Simulation summary

1. MnF2 (I4/mcm): GGA-PBE formation energy -2.26 eV/atom; vs experiment: MnF2 (P42/mnm): formation enthalpy -189 kcal/mol (single crystal, 298 K)
2. Mn2Fe2SiP (P-6, no. 174): r²SCAN maximum local magnetic moment 3.12 μ_B, magnetization 1.53 T, abs((N_↑ − N_↓)/(N_↑ + N_↓)) at EF 41 %, energetic preference for ferromagnetism over the lowest-lying alternative ordering 82 meV per magnetic atom
3. Li2CaThSe4 (Pm, no. 6): rev-vdW-DF2 formation energy -1.63 eV/atom
4. PbPdO2 (lead palladium oxide) (Imma, no. 74): GGA-PBE density ρ 9.11 g/cm3, E_hull (compound itself excluded from the hull) -19 meV atom⁻¹, cohesive energy Ec 4.02 eV/atom, D(EF) 0.05 per eV per atom
5. BaCeO3 (barium cerate) (Cmcm, no. 63): r²SCAN net spin moment 0.00 μB per atom
6. LiAg3O2 (Ibam): r²SCAN formation energy -0.67 eV/atom
7. LiAuS (Fddd): r²SCAN density ρ 6.86 g/cm3, E_hull (compound itself excluded from the hull) -6 meV atom⁻¹, cohesive energy Ec 3.48 eV/atom
8. KB3O5 (potassium triborate) (P21/c, no. 14): r²SCAN+rVV10 shear modulus G 34 GPa, E-modulus 82 GPa